DFT results

PBE0 gives GaYO$_{3}$ [#148] (ordered R$\bar{3}$ structure with 71% unlike-atom pairs) (remark: doubtful: it includes the strain energy of another functional's geometry) an energy relative to the R32 order with 71% unlike pairs of -49.05 meV/atom.